Crystal	Case	Method	Remark	O 1s binding energy shift without final-state effects, relative to the O average in the defect-free film [eV]	ΔE$_B$(O 1s, initial state) with respect to the same site in the defect-free cell [eV]
amorphous InGaZnO$_4$ (a-InGaZnO$_4$)	O atom (bonded to 1 In, 1 Ga and 2 Zn; 3.55 Å from the defect) at interstitial H (charge +1; as a hydroxyl; nearest metals Zn at 2.5 Å, Ga at 2.5 Å, In at 2.6 Å, Zn at 2.6 Å and In at 2.9 Å)	r2SCAN	not checked against measurements; a learned potential made the glass; includes a lasting rearrangement of the glass; without the cell's charged background, about 0.2 eV higher per unit of positive charge; with the core hole its sign may differ	0.49	-0.08